Simulation summary

WCoMg₂O₆ [R3, rhombohedral]
functional: HSE06
calculated maximum bandgap in the neighbourhood of the Fermi energy: 3.567 eV
calculated HOMO-LUMO gap: 3.567 eV
highest spin magnetic moment among all atomic sites: 2.656 μ_B

Cs<sub>2</sub>N<sub>3</sub>Br [P4/mbm], neutral missing bromine atom (v<sub>Br</sub>), 24-atom cell
functional: r2SCAN
average nearest-neighbor outward relaxation at the defect site: 0.008 angstrom
maximum host-atom displacement: 0.018 angstrom

Pb<sub>4</sub>Sn<sub>2</sub>S<sub>3</sub>Se<sub>3</sub> [Cm], thallium atom occupying a lead lattice site (Tl<sub>Pb</sub>) (site 1 of 4), 25% Tl
functional: HSE06
calculated HOMO-LUMO gap: 0.000 eV

Bi<sub>2</sub>S<sub>3</sub>O<sub>12</sub> [C2/c], zinc atom occupying a bismuth lattice site (Zn<sub>Bi</sub>), 1 in 4
functional: HSE06
cell length a: 17.67 angstrom
unit cell dimension b: 6.824 angstrom
c: 8.880 angstrom
average of the 9 shortest interatomic distances from the doping site: 2.616 angstrom
atomic volume change ΔΩ/Ω<sub>0</sub>: 0.593 %